{"compound": "ZrMnRh2", "space_group": "#225", "system": "Mn_{Rh}× defect, periodic cell with 32 atoms", "method": "DFT (PBEsol)", "density of states within about 0.4 eV of the Fermi level [states/eV per atom]": 0.533, "spin polarisation near the Fermi level [%]": 4.19, "net spin moment of the cell [μB]": 38.44, "largest spin moment on one atom [μB]": 3.896}